Simulation summary

As segregated at the Σ5 (310)[001] symmetric tilt grain boundary in fcc Cu, most stable solute configuration, Γ = 1/0.81 atoms/nm² / r2SCAN / closest As-Cu separation at the solute atom: 2.30 Å / net atomic charge of the As solute (Bader): -0.40 e / Voronoi volume VV of solute As: 12.6 Å3